DFT results

With DFT-r2SCAN, we obtain for Mg2OS [Pmmn] a mass density of 2.90 g/cm^3, an energy above the lowest-energy combination of other phases of 68 meV per atom and a cohesion energy of 4.56 eV per atom. Calculations on Al2CTe [I-42d] with r2SCAN+rVV10 yield a mass density of 4.33 g/cm^3, an energy above the lowest-energy combination of other phases of 89 meV per atom and a cohesion energy of 4.69 eV per atom. With DFT-r2SCAN, we obtain for SrSnP [P4/nmm] a mass density of 4.58 g/cm^3, an energy above the lowest-energy combination of other phases of -18 meV per atom, a cohesion energy of 3.69 eV per atom and a DOS(EF) of 0.278 per eV per atom. Calculations on ZrTeS [P-3m1] with rev-vdW-DF2 yield a mass density of 5.38 g/cm^3, an energy above the lowest-energy combination of other phases of 53 meV per atom and a DOS(EF) of 0.32 per eV per atom. With DFT-r2SCAN, we obtain for Hf2AlSi2 [P4/mbm] a mass density of 8.80 g/cm^3, an energy above the lowest-energy combination of other phases of 115 meV per atom, a cohesion energy of 5.70 eV per atom and a DOS(EF) of 0.62 per eV per atom. With r2SCAN+rVV10, we obtain for Ag2CdSnSe3S [Cm] a mass density of 5.58 g/cm^3, an energy above the lowest-energy combination of other phases of 18 meV per atom and a cohesion energy of 3.18 eV per atom. With r2SCAN+U, we obtain for Cu3Mo2O8(OH)2 [P-1] a mass density of 4.35 g/cm^3 and an energy above the lowest-energy combination of other phases of -9 meV per atom. Experiment gives Cu3Mo2O8(OH)2 (lindgrenite, P21/c) a density of 4.26 g/cm³ (single crystal, measured specific gravity). Calculations on garnet-type calcium scandium germanate with DFT-r2SCAN yield a mass density of 4.21 g/cm^3, an energy above the lowest-energy combination of other phases of -67 meV per atom and a cohesion energy of 5.94 eV per atom.